r²SCAN on r²SCAN+rVV10 geometries run on clean RuAl(110) slab, F atom (bonded to Mo, and to Al of the surface; F-Mo 2.09 Å, F-surface Al 1.85 Å; one of 2 alike) of intact adsorbed MoF6, adsorbed at an areal density of 1.00/nm² (remark: partly dissociated, with a bond stretched by over 18%; at best metastable, as a reacted form is lower) finished: ground-state Bader charge of F = -0.79 e, Bader atomic charge q(F) in the core-hole final state, hole charge counted = -0.09 e, screening electrons gained by the adsorbate with the core hole (Bader count, which overstates charge transfer) = 0.54
PBE0-D3(BJ)//ωB97X-D3(BJ) run on the gas-phase dissociative electron attachment e⁻ + SiF(NH3) → Si(NH3)⁻ (as loosely held pieces) + F (remark: not checked against measurements) finished: thermochemical threshold E_th(0 K) = 5.14 eV
ωB97M-V//ωB97X-D3(BJ) run on electron-attachment-induced cleavage of vapor-phase CrO2H2 into neutral CrO2H and the atomic hydrogen anion (remark: not checked against measurements; unsure, as CCSD(T) disagrees; the double hybrid and the other functionals disagree) finished: thermochemical threshold E_th(0 K) = 1.34 eV
r²SCAN+rVV10 run on Al_1 on clean NiAl(110), no chemical reaction with the support (remark: this method missed its lab check) finished: E_bind vs. free atom (> 0 if bound) = 3.46 eV
PBEsol ΔSCF on r²SCAN geometries run on C in Fd-3m, S on C's site, charge 0, atom: C with 3 C at 1.51 to 1.55 Å and 1 S at 1.74 Å, 1.7 Å from the defect (remark: such values missed their lab check) finished: C 1s core-level shift (CLS) referenced to the ideal bulk crystal = 0.34 eV
harmonic transition-state theory on rev-vdW-DF2 run on reaction Ni(iPr-dad)* + O* → Ni(CH3CH(CH3)NCHCHNC(CH3)CH3)* + OH* on Ni(111), iPr-dad: 1,4-diisopropyl-1,4-diazabutadiene (remark: this method missed its lab check on barriers) finished: 200 °C forward rate constant per site at unit coverages, log10(k/s⁻¹) = 4.7, 300 °C forward rate constant per site at unit coverages, log10(k/s⁻¹) = 6.1, 400 °C forward rate constant per site at unit coverages, log10(k/s⁻¹) = 7.2, lg(k_rev/s⁻¹) at 300 °C, site-normalised, unit coverages = 6.5
rev-vdW-DF2 run on substitutional C on the Se site in freestanding 1T-SnSe2 monolayer (remark: depends on the cell's size; the same atoms are lower as another defect; a lower bound, as the guest's own compounds aren't counted; not checked against measurements) finished: neutral formation energy, Sn-rich, with C from graphite = 3.47 eV, neutral formation energy, Se-rich, with C from graphite = 3.88 eV
PBE0-D3(BJ)//ωB97X-D3(BJ) run on gas-phase electron–MnI(CO)2 collision process yielding the Mn(CO)2⁺ fragment ion, a neutral I atom and 2 free electrons (remark: not checked against measurements) finished: thermochemical threshold E_th(0 K) = 9.60 eV
scalar-relativistic r²SCAN run on pair of neutral Be and Xe atoms in vacuum, lowest-lying state found, measured from the free-atom dissociation limit (remark: not checked against measurements) finished: energy relative to the separated atoms at R = 0.125 Å = 9843.6 eV, energy relative to the separated atoms at R = 0.15 Å = 7194.3 eV, energy relative to the separated atoms at R = 0.2 Å = 4239.6 eV, energy relative to the separated atoms at R = 0.25 Å = 2668.8 eV, energy relative to the separated atoms at R = 0.3 Å = 1767.7 eV, energy relative to the separated atoms at R = 0.35 Å = 1231.3 eV
optB88-vdW//rev-vdW-DF2 run on transfer of one hydrogen atom from adsorbed MoO(NH2)(OH) to the Mo/N-terminated β-Mo2N(001) surface to leave adsorbed MoO2(NH2) (remark: the same calculation in rev-vdW-DF2 missed its lab check) finished: energy barrier for the surface reaction from the adsorbed initial state = 0.96 eV
r²SCAN+rVV10 run on short-circuited Pt(111)/wurtzite Al0.67Sc0.33N(0001)/Pt(111) capacitor, 8 cation planes thick, ordered alloy with zigzag chains of the rarer cation, fcc Pt strained to fit the film, abrupt single-domain model, with Mg in place of all the outermost cations at its top interface, polarized away from the top interface, at the interface that the polarization points toward (remark: not checked against measurements) finished: interlayer spacing between the last cation layer of the film and the first electrode layer = 2.40 Å, buckling Δz of the first electrode plane = 0.11 Å, net Bader charge on the half of the electrode adjacent to the interface = -5.28 e/nm², average Bader charge of the film's outermost N atoms = -2.19 e, maximum vertical offset Δz of the film's N from its outermost cations (positive toward the electrode) = -0.42 Å
r²SCAN+rVV10 run on organosilicate glass (SiCOH) with CH2 as a quarter of its bridges (modelled as Si32C16O48H32), one NO molecule, at one cell's lowest site, centred 2.3 Å from the nearest atom of the undisturbed glass, closest contact N to H 2.57 Å, at rest (remark: the glass is a bond-switching model; the search can miss sites where the gas takes an electron or reacts) finished: molecular Bader charge = -0.01 e, fraction of the free-molecule spin retained on the molecule = 0.97, molecular bond length d = 1.164 Å, maximum host-atom displacement = 0.27 Å, glass-network distortion energy ΔE_dist = 0.02 eV